Calculated properties

r2SCAN meta-GGA predicts that LaAuO (space group P4/nmm) has a frequency of the highest phonon mode of 533 cm^-1, a highest zone-center longitudinal optical phonon frequency of 532 cm^-1, an average phonon wavenumber of 183 cm^-1, a Debye temperature from the first moment of the phonon density of states of 352 K, a largest phonon band gap of 70 cm^-1 and a zero-point vibrational energy of 34.1 meV/atom.
r²SCAN+rVV10 predicts that LaAg₅Te₄ (space group Immm) (remark: has imaginary modes; may be too low, without LO-TO splitting) has a frequency of the highest phonon mode of 155 cm^-1.
r2SCAN meta-GGA gives AgBiSCl2 (space group Cmcm) a frequency of the highest phonon mode of 310 cm^-1, an average phonon wavenumber of 135 cm^-1, a Debye temperature from the first moment of the phonon density of states of 259 K, a largest phonon band gap of 0 cm^-1, a zero-point vibrational energy of 25.1 meV/atom and a specific heat capacity at constant volume c_V (T = 298 K) of 0.283 J/g·K.
r2SCAN meta-GGA gives LaYO₃ (space group P2₁/m) a frequency of the highest phonon mode of 614 cm^-1, a highest zone-center longitudinal optical phonon frequency of 610 cm^-1, an average phonon wavenumber of 292 cm^-1, a Debye temperature from the first moment of the phonon density of states of 561 K, a largest phonon band gap of 16 cm^-1 and a zero-point vibrational energy of 54.4 meV/atom.